DFT results

Task: estimate the r2SCAN result for RuZrHf₂N₄ in Pmmm, no. 47 (+0.8% biaxial strain in the (001) plane).
Answer: longest Zr–neighbour distance in the first coordination sphere 2.286 angstrom and strain perpendicular to the (001) plane -0.612 %

Task: estimate the r2SCAN result for magnesium zirconate (MgZrO₃) in Cm, no. 8 (-3.6% biaxial strain in the (001) plane).
Answer: longest Zr–neighbour distance in the first coordination sphere 2.260 angstrom and strain perpendicular to the (001) plane 3.159 %

Q: What does PBE give for PbZrO3 in Amm2?
A: The longest Zr–neighbour distance in the first coordination sphere is 2.244 angstrom.

Task: estimate the PBEsol result for NbZrHf₂O₈ in Pmm2, no. 25 (+2.4% uniaxial strain along [001]).
Answer: longest Zr–neighbour distance in the first coordination sphere 2.062 angstrom and average Poisson strain -0.266 %

Task: estimate the PBE result for Zr₃HfO₈ in P1, no. 1.
Answer: longest Zr–neighbour distance in the first coordination sphere 2.298 angstrom

Q: What does PBEsol give for MoZr₃N₄ in Cmmm, no. 65 (at 12 GPa)?
A: The longest Zr–neighbour distance in the first coordination sphere is 2.216 angstrom and the (V − V_0)/V_0 is -3.797 %.

Q: What does PBEsol give for ZrHf₂Si₃N₈ in P1, no. 1?
A: The longest Zr–neighbour distance in the first coordination sphere is 2.214 angstrom.

Task: estimate the PBE result for TiZrHfN₃ in Imm2, no. 44.
Answer: longest Zr–neighbour distance in the first coordination sphere 2.303 angstrom

Q: What does r2SCAN give for Pb2ZrHfO6 in Pmm2 (-1% biaxial strain in the (001) plane)?
A: The longest Zr–neighbour distance in the first coordination sphere is 2.300 angstrom and the strain perpendicular to the (001) plane is 1.134 %.

Task: estimate the r2SCAN result for Pt₆Zr₅Hf₅ in Amm2, no. 38.
Answer: longest Zr–neighbour distance in the first coordination sphere 3.455 angstrom

Task: estimate the r2SCAN result for V₂TiZrN₄ in P2/m, no. 10 (-2.4% biaxial strain in the (001) plane) (remark: doubtful).
Answer: longest Zr–neighbour distance in the first coordination sphere 2.184 angstrom and strain perpendicular to the (001) plane 1.965 %

Task: estimate the PBEsol result for ZrGe₃Si₂N₈ in C2, no. 5 (-1.5% biaxial strain in the (001) plane).
Answer: longest Zr–neighbour distance in the first coordination sphere 2.044 angstrom and strain perpendicular to the (001) plane 0.875 %